Simulation summary

formula & case & theory & result \\
\hline
Co(CH3C(O)CHC(CH2)O)(acac) adsorbed on Si-terminated CoSi2(111) & acac: acetylacetonate & rev-vdW-DF2 & net Bader charge on the adsorbate -2.25 e; work function change on adsorption (one adsorbate per 1.49 nm²) -1.40 eV; highest harmonic wavenumber of the adsorbate 3117 cm-1 \\
an isolated pair of neutral Te and Pb atoms & lowest electronic state found & scalar-relativistic r2SCAN & highest occupied orbital energy (0.4 Å apart) -4.94 eV; highest occupied orbital energy (0.45 Å apart) -4.18 eV; highest occupied orbital energy (0.5 Å apart) -3.86 eV; highest occupied orbital energy (0.6 Å apart) -3.84 eV; highest occupied orbital energy (0.7 Å apart) -1.79 eV; highest occupied orbital energy (0.8 Å apart) -2.48 eV \\